Simulation summary

[PBEsol] Sc-doped polar orthorhombic ZrO₂ (Pca2₁) with Sc on 12.5% of cation sites and charge-compensating vacancies on 3.12% of O sites, polar-phase (001) in-plane lattice, ε_∥ = +2%, this phase in its lowest-energy epitaxial orientation, single quasirandom Zr₂₈Sc₄O₆₂ supercell (remark: not checked against measurements; the polar phase is strongly distorted): energy relative to the polar Pca21 film = -12.9 meV per formula unit
[r2SCAN+rVV10] amorphous Ta₂O₅ bearing 4.7 OH per nm², with adsorbed PH₃, 0.79 intact molecules per nm² (remark: one small patch, and a learned potential made the glass; the surface is metastable, as it has a lower form): deformation energy of the surface = 0.20 eV, deformation energy of the adsorbate = 0.05 eV, interaction energy of the deformed adsorbate and surface = -0.82 eV, nonlocal dispersion term of the adsorption energy = -0.20 eV, zero-point energy change on adsorption = 0.07 eV, highest harmonic wavenumber of the adsorbate = 2453 cm-1
[PBEsol on r2SCAN+rVV10 geometries] Cd-doped SrZrO₃ perovskite (1 Cd replacing Sr per 8 f.u.), unstressed, Pm symmetry, axes ordered a ≤ b ≤ c (pseudocubic) (remark: this method missed its lab check): optical permittivity along a = 4.74, optical permittivity along b = 4.84, optical permittivity along c = 4.75
[r2SCAN-D4//ωB97X-D3(BJ)] gas-phase reaction SiH₂Cl₂ + CH₃C(O)OH → SiH₂ClOC(CH₃)(O) + HCl: reaction enthalpy at 298 K = 3.1 kJ/mol
[ωB97M-V//r2SCAN+rVV10] amorphous HfO₂ slab with an areal density of 6.7 OH per nm², etch step *Hf + *OH + HF(g) + HF(g) → *Hf-F + HF(g) + H2O(g) (HF turning OH into H2O, with a second HF as the proton's relay), in-plane supercell area: 1.19 nm2 (remark: not checked against measurements; a better way to the gas may need less; no saddle was found; one patch of a glass that a learned potential made; the barrier from the intact adsorbed state is unknown): overall barrier (largest rise from any state to a later one, desorption included) = 1.96 eV
[r2SCAN+rVV10] orthorhombic antipolar Hf₀.₂₅Zr₀.₇₅O₂ (space group No. 61, Pbca) containing barium on 6.25% of its cation sites and charge-balancing oxygen vacancies on 3.12% of its O sites, cell and ions relaxed to zero stress, single Zr₂₃Hf₇Ba₂O₆₂ SQS cell: mean Bader charge of Ba = 1.54 e, mean Bader charge of Zr = 2.67 e, mean Bader charge of Hf = 2.72 e, mean Bader charge of O = -1.35 e
[LAK on r2SCAN geometries] amorphous indium-zinc oxide (2:1 In:Zn), O atom (bonded to 4 In; 3.00 Å from the defect) at an O vacancy holding one H (charge +1; as H on metal; the missing O was bonded to 3 In and 1 Zn; nearest metals In at 1.9 Å, In at 2.3 Å, In at 2.3 Å, Zn at 2.7 Å and In at 3.3 Å) (remark: such values missed their lab check; a learned potential made the glass): quadrupole coupling C_Q of ¹⁷O = 2.31 MHz
[ωB97M-V//ωB97X-D3(BJ)] product complex of the gas-phase protolysis Pt(CH3)3Cp + CH3OH → Pt(CH3O)(CH3)3 + CpH, spin singlet (remark: not checked against measurements): enthalpy at 298 K relative to the separated reactants = 70.1 kJ/mol
[ωB97M-V without VV10//ωB97X-D3(BJ)] gaseous BMe2(dmp), name: (3-dimethylaminopropyl)dimethylborane: dipole moment = 4.09 D
[HISS] zinc-blende GaAs, W_Ga, spin magnetic moments of 2 and 1 μB in charge states +1 and 0, respectively (remark: the spin is unsure; such barriers missed their lab check, and real ones can be far lower): Marcus capture barrier (electron capture at charge +1) = 1.06 eV
[HSE06 on r2SCAN geometries] amorphous In-Zn oxide (In:Zn = 1:5), O atom (bonded to 1 In and 3 Zn; 2.75 Å from the defect) (the higher in coupling of 2 such) at an O vacancy holding two H (charge 0; as two H on metals; the missing O was bonded to 4 Zn; nearest metals Zn at 1.9 Å, Zn at 1.9 Å, Zn at 2.3 Å, Zn at 2.4 Å and Zn at 3.1 Å) (remark: such values missed their lab check; a learned potential made the glass): quadrupole coupling C_Q of ¹⁷O = 2.48 MHz
[r2SCAN on r2SCAN+rVV10 geometries] bare, unpassivated amorphous InGaZnO₄, adsorbed InCp (with a ligand detached from its metal), θ = 0.86 nm⁻² (remark: one small patch, and a learned potential made the glass; partly dissociated, with a bond stretched by over 18%): shift of the vacuum level by the adsorbate (relative to the adsorbate-free surface) = -0.63 eV
[HSE06] tetragonal TiBaO₃, vanadium atom occupying a Ti lattice site (remark: the perfect host is probably unstable at 0 K; less sure for a partly filled d or f shell; the host's gap is unsure; this method missed its lab check): transition level above valence band (+1/0) = 1.98 eV, transition level below conduction band (+1/0) = 1.37 eV, transition level above valence band (0/-1) = 2.36 eV, transition level below conduction band (0/-1) = 0.98 eV, transition level above valence band (-1/-2) = 2.97 eV, transition level below conduction band (-1/-2) = 0.38 eV
[r2SCAN+rVV10] hydroxylated α-cristobalite SiO₂(101) (single silanols, 4.9 OH/nm²), band of the O-H stretch of weakly hydrogen-bonded OH bonded to Si (the higher in wavenumber of 2 such; 2 modes per cell) at the reacting site before the step Ge-O-H* + HfCl4 → Ge-O-HfCl3* + HCl (earlier: GeCl4 binds at O-H and loses Cl as HCl, then H2O replaces the grafted group's Cl with OH, releasing HCl (three times)), slab model with a cell area of 1.6 nm² (remark: such values missed their lab check in r2SCAN+rVV10): harmonic wavenumber of the band's lowest mode = 3754 cm-1, harmonic wavenumber of the band's highest mode = 3774 cm-1
[HISS] an O vacancy with added S near the interface of amorphous HfO2 on amorphous InGa3Zn2O8, 0.7 Å into the amorphous InGa3Zn2O8 from interface 1 (remark: one site in one model; shallow levels aren't counted; includes a wider rearrangement of the stack; a more oxidized form may be more stable): stable charge with the Fermi level at the VBM of amorphous InGa3Zn2O8 = 6 e
[optB88-vdW//rev-vdW-DF2] OOH adsorbed on CH₃-precovered Ru(0001) with 5.9 CH₃ per nm², periodic surface cell of 1.02 square nanometres (remark: the same calculation in rev-vdW-DF2 missed its lab check on clean surfaces; an adsorbed state may be short-lived): formation energy (against H2O(g) and H2(g)) = 2.86 eV
[HSE06] diamond cubic Si in Fd-3m, no. 227, Ge_Si–Se_Si, charge +1, spin 1/2, about C3v symmetry, nucleus: Si with 4 Si at 2.35 to 2.36 Å, 9.96 Å from the atom with the most spin, mean of 3 alike (remark: probably depends on the cell's size; the isotropic part lacks core polarization): isotropic ²⁹Si hyperfine coupling a = -12.6 MHz, axial ²⁹Si hyperfine coupling b (A∥ = a + 2b) = -0.38 MHz
[r2SCAN+rVV10] AlIn₃As₄ in P-43m, no. 215, Sc_In, ordered alloy: distance from the Sc atom to its nearest neighbour, As (charge 0) = 2.62 Å, displacement of the Sc atom from the lattice site (charge 0) = 0.01 Å
[r2SCAN] heavily N-doped diamond (Fd-3m, doping concentration 5.5 × 10²¹ cm⁻³, 3.12% of C lattice sites), regular array of uncharged dopant atoms, r2SCAN-optimized cell of the undoped host, site point group 3m, spin-orbit effects omitted (remark: not checked against measurements): theoretical mean energy of the majority-spin N p level in the gap (above the valence band edge) = 2.35 eV, theoretical bottom of the majority-spin N p level in the gap (above the valence band edge) = 2.03 eV, theoretical top of the majority-spin N p level in the gap (above the valence band edge) = 2.68 eV, filling of the majority-spin N p level in the gap = 100 %, share on N of the majority-spin N p level in the gap = 28 %
[r2SCAN] Mo in Im-3m, Cu-P pair (Cu on Mo's site and P on Mo's site), 108-site supercell, 3.29 Å apart, on lattice sites 3.15 Å apart, sharing 4 host neighbours (remark: this method missed its lab check on indium's pairs in Cu and Ag): binding energy (positive if they attract) = 0.140 eV
[r2SCAN on HSE06 geometries] 4H-SiC, vanadium atom occupying a Si lattice site next to a C vacancy, 4H polytype, charge 0, spin 1/2, on the hexagonal site of C and the hexagonal site of Si, about Cs symmetry, nucleus: Si with 3 C at 1.86 to 1.90 Å, 2.79 Å from the atom with the most spin, mean of 2 alike (remark: the isotropic part lacks core polarization): isotropic ²⁹Si hyperfine coupling a = 6.81 MHz, axial ²⁹Si hyperfine coupling b (A∥ = a + 2b) = -4.25 MHz
[HSE06 on r2SCAN geometries] amorphous indium-zinc oxide (1:1 In:Zn), O atom (bonded to 2 In and 2 Zn at 1.95 to 2.34 Å), undefected host, quenched structure no. 5 (remark: such values missed their lab check; a learned potential made the glass): quadrupole coupling C_Q of ¹⁷O = -3.76 MHz
[ωB97M-V/SMD//B3LYP-D4] NH₃-promoted aqueous Ge-Ge hydrolysis in germanium modeled as the GeH₂(OH)-GeH₃ cluster, extra explicit waters: 3, etchant: 1 M, mechanism: associative (remark: this method missed its lab check; in ωB97M-V/SMD it lies below a neighboring minimum, so is no barrier from that side): Gibbs energy of the first transition state relative to the separated reactants (Ge-O forms and H transfer, 25 °C) = 49.7 kJ/mol
[TASK on r2SCAN geometries] crystalline GaSb (F-43m) containing 6.25 Ge_Sb impurities per hundred Sb sites (1.1×10²¹ cm⁻³), periodic impurity array (q = 0), undoped r2SCAN+rVV10 latt. params., w/o SOC (remark: the same calculation in HSE06 missed its lab check): rise of the absorption edge = 0.667 eV, optical effective mass of the holes = 0.335 m_e, unscreened plasma energy = 2.13 eV